{"formula": "amorphous Al2O3 with 7.2 OH per 100 Å² of surface", "case": "reaction [C4H12NSi]* + Mo(C6H6)2 → [C4H12NSi]Mo(C6H6)* + C6H6 at a full inhibitor layer of bis(dimethylamino)dimethylsilane (bound by SiMe2(NMe2)2 + H* → SiC4H12N* + C2H7N; 1.8 per nm²), less one molecule per cell,, simulation cell cross-section 1.11 nm²", "xc": "optB88-vdW//r2SCAN+rVV10", "remark": "not checked against measurements; a structure isn't fully relaxed; one patch of a glass that a learned potential made; the slab has a lower form", "reaction energy between isolated reactants and isolated products [eV]": 1.44}